Computed values

Formula, Space group, Case, Functional, Volume per atom [Å^3/atom]
Nb₂PtAl₃, #65, +2% biaxial strain in the (001) plane, PET-OMAD-S (machine-learned potential), 16.0
BaCo₂C₂, #139, -, r2SCAN, 13.3
Rb₂CaCdAs₂, #115, -, r2SCAN, 31.6
Nb4Pt, C2/m, -, r2SCAN, 17.2
Ti₃Ge₂Si₄, #21, -, SevenNet-l3i5 (machine-learned potential), 14.8
VW₂, #12, -, r2SCAN, 15.0
YIn₃Sc₄Te₄, #107, -, PET-OMAD-S (machine-learned potential), 26.4
Al₆P₂AsSb₃, #156, -, HSE06, 25.1